Simulation summary

| Formula | Space group | Functional | Remark | Highest Γ-point phonon frequency [cm-1] |
|---|---|---|---|---|
| TaNbMoMn | P4mm, no. 99 | PET-OMat-S (machine-learned potential) | without LO-TO splitting | 262 |
| Zr$_3$Fe$_2$Au | P4/mmm, no. 123 | DFT-PBEsol | without LO-TO splitting | 232 |